{"formula": "EuHg", "sg": "Pm-3m", "xc": "r²SCAN", "wavelength (dip in reflectance) [nm]": 560, "reflectance (dip in reflectance) [%]": 52}
{"formula": "RaSrCrAmO6", "sg": "C2/c", "xc": "r2SCAN+U", "site moments (Cr) [μB]": -2.46, "site moments (Am) [μB]": 3.84}
{"formula": "dipotassium imidodisulfate", "sg": "C2/c", "xc": "r²SCAN", "gap slope with pressure [meV/GPa]": 139, "calculated gap slope with log volume [eV]": -3.86, "calculated least direct gap slope with log volume [eV]": -4.21, "hydrostatic bulk modulus [GPa]": 27.7}
{"formula": "ZrCo6Si4", "sg": "P-6m2", "xc": "r²SCAN", "largest spin moment within a sphere [μB]": 0.78}
{"formula": "Ti5Rh6Al", "sg": "Immm", "xc": "r²SCAN", "mean Bader charge (Ti) [e]": 1.43, "mean Bader charge (Rh) [e]": -1.51, "mean Bader charge (Al) [e]": 1.91}
{"formula": "SrSn", "sg": "Cmcm", "xc": "r²SCAN", "states at Fermi level with spin-orbit coupling [per eV per atom]": 0.38}
{"formula": "Cu3ZnGe", "sg": "R-3m", "xc": "r²SCAN", "plasma frequency [eV]": 4.48, "rms Fermi velocity [×10⁵ m/s]": 6.47, "resistivity times mean free path [×10⁻¹⁶ Ω m²]": 17.4, "lowest plasma frequency [eV]": 4.23, "highest plasma frequency [eV]": 4.60, "resistivity times mean free path along best axis [×10⁻¹⁶ Ω m²]": 16.4}
{"formula": "Y3Ni2Ir7", "sg": "R-3m", "xc": "r²SCAN", "reflectance (450 nm) [%]": 60, "reflectance (550 nm) [%]": 64, "reflectance (633 nm) [%]": 66, "reflectance (650 nm) [%]": 66}
{"formula": "gallium antimonide", "sg": "P4_2/mnm", "xc": "r2SCAN+rVV10", "band centre from the valence band top (filled shells, Sb 5p) [eV]": -2.97}
{"formula": "Hf2Ta3Ru", "sg": "P63/mmc", "xc": "r²SCAN", "permittivity at 633 nm (ε1)": -4.6, "permittivity at 633 nm (ε2)": 34}
{"formula": "Tl3Pb2NpSe6", "sg": "C2/m", "xc": "r2SCAN+rVV10", "electron mass (along b) [m_e]": 1.0, "electron mass (at 10° from [101]) [m_e]": 1.6, "electron mass (at 12° from [10−1]) [m_e]": 8.0}
{"formula": "CsPuNbO6", "sg": "Imma", "xc": "r2SCAN shifted to the HSE06 gap", "calculated onset above band gap [eV]": 0.18, "onset of direct absorption at 10 per μm [eV]": 3.25, "direct absorption at 589 nm [per μm]": 0.00, "efficiency of an ideal solar cell 0.5 μm thick by direct absorption [%]": 15.3}
{"formula": "Am2Sn2O7", "sg": "Fd-3m", "xc": "r²SCAN", "electron density of states mass [m_e]": 3.0, "effective density of conduction states at 300 K [per cm³]": 1.3e+20, "distance to the next conduction band of its spin [eV]": 0.12, "distance to the conduction bottom of the other spin [eV]": 0.84, "hole mass [m_e]": 7.0, "hole density of states mass [m_e]": 14}
{"formula": "V12IrSn3", "sg": "Pmmm", "xc": "r²SCAN", "log moment slope with log volume": 7.54, "hydrostatic bulk modulus [GPa]": 143}
{"formula": "RbTl2CrBr6", "sg": "R-3", "xc": "r2SCAN+U+rVV10 shifted to the HSE06 gap", "refractive index at long wavelengths": 1.99, "electronic permittivity": 3.97, "refractive index at 589 nm": 2.08, "birefringence at long wavelengths": 0.003, "birefringence at 589 nm": 0.004, "Abbe number": 14}
{"formula": "Hf9Re4Fe", "sg": "P6_3/mmc", "xc": "r²SCAN", "nearest neighbours (Hf–Fe) [Å]": 2.54, "nearest neighbours (Re–Re) [Å]": 2.66, "nearest neighbours (Hf–Re) [Å]": 2.87}